First-principles data

Compound  Space group  System  Method  Result
hexagonal La2O3  P-3m1  Al on La's site next to interstitial H, charge +1, C1 but nearly Cs symmetry, local vibrational mode: the 6th highest of 7  r2SCAN  tilt of the defect Al atom's oscillation direction away from the c-axis 12 deg
wurtzite GaN  P63mc  B on Ga's site next to Sn on Ga's site, charge +1, C1 symmetry, local vibrational mode: the 4th highest of 7, mainly a stretch of N-B, in a phonon gap  r2SCAN  tilt of the defect B atom's oscillation direction away from the c-axis 60 deg